Simulation summary

| formula | symmetry | functional | calculated G0W0+SOC direct band gap [eV] | calculated G₀W₀+SOC gap difference E$_g$(direct) − E$_g$(fundamental) [eV] |
|---|---|---|---|---|
| K2CdTe2 | Ibam | G0W0@r²SCAN (with r²SCAN's spin-orbit coupling added) | 3.15 | 0.00 |